## CuTlO in No. 15
r2SCAN+U results
bulk modulus: 22 GPa

## HgKCl3 in No. 62
r2SCAN+rVV10 results
bulk modulus: 21 GPa